Calculated properties

[DFT-PBEsol] tetragonal BaCu2S2 (I4/mmm, no. 139), [001], [100] shear strain component = +5.4%: lowest optical phonon at the zone centre (negative if imaginary) = 67.09 cm⁻¹
[MACE-MPA-0 (machine-learned potential)] tetragonal CaAg6Ge2 (P4/mmm, no. 123): lowest optical phonon at the zone centre (negative if imaginary) = 57.26 cm⁻¹
[PET-MAD-S 1.6 (machine-learned potential)] Cd3BeS3Se (P4/mmm): lowest optical phonon at the zone centre (negative if imaginary) = -401.2 cm⁻¹
[HSE06+D3(BJ)] monoclinic XeC2O4F2 (C2/m, no. 12), pressure: 0.5 GPa: lowest optical phonon at the zone centre (negative if imaginary) = 58.96 cm⁻¹
[PET-OMat-S (machine-learned potential)] trigonal SrSiNbVO8 (P3, no. 143): lowest optical phonon at the zone centre (negative if imaginary) = -40.18 cm⁻¹
[PET-OMAD-S (machine-learned potential)] Zn4HgSeTe4 (I4mm): lowest optical phonon at the zone centre (negative if imaginary) = -48.95 cm⁻¹
[SevenNet-0 (machine-learned potential)] Sr2FePtO6 (R-3): lowest optical phonon at the zone centre (negative if imaginary) = 50.79 cm⁻¹
[MACE-MPA-0 (machine-learned potential)] Ta2Zn (Fmmm): lowest optical phonon at the zone centre (negative if imaginary) = 52.98 cm⁻¹
[rigid-ion Morse (force field)] trigonal BaSrCr4O8 (P-31m, no. 162) (remark: doubtful: it relaxed to a cell whose proportions differ from the given one's by over 8%): lowest optical phonon at the zone centre (negative if imaginary) = 62.10 cm⁻¹
[MACE-MPA-0 (machine-learned potential)] monoclinic Mg2HgO3 (P2/m, no. 10): lowest optical phonon at the zone centre (negative if imaginary) = -118.3 cm⁻¹
[DFT-r2SCAN] HfNbMnFe (F-43m): lowest optical phonon at the zone centre (negative if imaginary) = 199.5 cm⁻¹
[EAM (force field)] CoAg6Cu5 (Immm): lowest optical phonon at the zone centre (negative if imaginary) = 67.22 cm⁻¹